{"compound": "amorphous SiO₂ film surface with an areal OH density of 4.1/nm²", "system": "methanesulfonic acid adsorbed, 1.45 nm² slab cell, gas phase at 10 Pa", "method": "transition-state theory on optB88-vdW//r²SCAN+rVV10", "remark": "not checked against measurements; one patch of a glass that a learned potential made; the slab has a lower form", "log10(equilibrium coverage) of the molecularly adsorbed species at 250 °C, as a fraction of sites and with reactions neglected": -1.6}